Calculated properties

compound	space group	case	functional	remark	result
Fe3Pt4Ni5	Pmmm, orthorhombic	under uniaxial strain of -1.2% in the [001] direction	DFT-PBEsol	-	average DOS within approximately ±0.4 eV of the Fermi level 0.952 states/eV per atom; spin polarization around the Fermi energy -49.61 %; largest single-site spin moment (m_max) 2.993 μ_B; total energy per atom referenced to zero strain 1.094 meV per atom; uniaxial tensile stress (negative in compression) -2.272 GPa
SnGe	F-43m	-	DFT-PBE	-	hardness (Vickers, empirical estimate) 4.346 GPa; polycrystalline longitudinal sound velocity 3.947 km s⁻¹; vt (polycrystal) 2.352 km s⁻¹; ΘD (elastic) 248.0 K
ScBiFe2O6	R3, rhombohedral	-	DFT (LDA)	doubtful	mh* (harmonic average over directions) 1.376 m_e
CaPbH4	P-6m2	-	PBE+D3(BJ)	-	formation energy -0.05 eV atom⁻¹
ilmenite CoMnO3	-	under uniaxial strain of -3% in the [0001] direction	DFT-PBEsol	-	mean transverse normal strain 0.986 %
Hf5Pt3Si8	Pm	on the lattice of Ti5Pt3Si8	DFT-PBEsol	-	calculated band gap 0.00 eV
SnSSe	P2/m, monoclinic	under uniaxial strain of +1% in the [001] direction	SevenNet-l3i5+D3(BJ) (machine-learned potential)	-	V/N 24.6 Å³ per atom
ScGaN2	P3m1, trigonal	-	GW (G0W0 from PBEsol)	-	calculated band gap 2.91 eV
In3AlSb4	Pmm2	-1.5% biaxial strain in the (100) plane	DFT-PBEsol	-	total energy per atom referenced to zero strain 4.817 meV per atom; avg. in-plane stress (+ = tension) -1.374 GPa
Na2SnMoO6	R-3, rhombohedral	-	DFT-PBEsol	without LO-TO splitting	highest-frequency Γ mode without LO–TO splitting 864 1/cm
delta-TiH2	Fm-3m	+2.4% uniaxial strain along [111], other dimensions held	PET-MAD-S 1.6 (machine-learned potential)	-	lowest zone-centre optic mode frequency (negative when imaginary) 1072 1/cm
lithium metaarsenite (LiAsO2)	R-3m, rhombohedral	-	DFT (LDA)	without LO-TO splitting	highest-frequency Γ mode without LO–TO splitting 474 1/cm